DFT results

crystal & symmetry & functional & result & observed \\
\hline
defect chalcopyrite zinc indium selenide & - & HSE06 hybrid DFT & calculated Eg^dir 1.94 eV & smallest direct gap = 1.82 eV (thiogallate, 300 K, optical) \\
olivine-type Mn2SiS4 & Pnma & HSE06 hybrid DFT & calculated Eg^dir 2.52 eV & - \\
tetragonal TaAcO4 & I4_1/a & HSE06 hybrid DFT & calculated Eg^dir 6.57 eV & - \\
tetragonal MnCd2Te3 & I-4m2 & HSEsol & calculated Eg^dir 2.08 eV; calculated energy gap including spin-orbit interaction 1.88 eV; D_calc 5.55 g/cc; energy above the lowest-energy combination of other phases 3 meV atom⁻¹ & - \\
monoclinic TiCrO4 & P2_1/c & HSE06 hybrid DFT & calculated Eg^dir 1.09 eV & - \\
β-monocalcium silicate & P-1 & HSE06 hybrid DFT & calculated Eg^dir 6.82 eV & - \\
trigonal CrScTeO6 & P-31c & HSE06 hybrid DFT & calculated Eg^dir 4.31 eV; D_calc 5.31 g/cc; energy above the lowest-energy combination of other phases 21 meV atom⁻¹ & - \\
triclinic KSb2Se4 & P-1 & HSE06 hybrid DFT & calculated Eg^dir 2.15 eV; calculated energy gap including spin-orbit interaction 1.76 eV & - \\